Calculated properties

| Compound | Space group | System | Theory | Remark | E_vac − EF [eV] |
|---|---|---|---|---|---|
| Hf3ZrS4Te4 | Pm | sheet, 2 layers | rev-vdW-DF2 | doubtful | 5.11 |
| Ni3AgSn3 | Cm | (010) surface, 4.1 Å film | HISS | - | 4.60 |
| trigonal Ta₂WMoC₄ (112̄0) | P3m1 | 7.4 Å film | optB88-vdW | - | 4.53 |
| tetragonal BaCaZn (110) | P4/mmm | 5.5 Å film | hybrid DFT (HSE06) | - | 2.58 |
| Y₂Pt₆Al | - | (001) slab, about 12 Å thick (on the ordered crystal's own axes), with Au for the outermost Pt | DFT (r2SCAN) | - | 4.58 |
| hexagonal magnesium diboride (101̄1) | - | 10.6 Å film | optB86b-vdW | - | 3.70 |
| hexagonal ScS (scandium monosulphide) | P6₃/mmc | (101̄0) surface, 9.2 Å film | DFT (PBEsol) | - | 3.67 |
| BaCaAu2As2 | P-3m1 | (11-20) surface, 6.7 Å film | MS1 | - | 3.70 |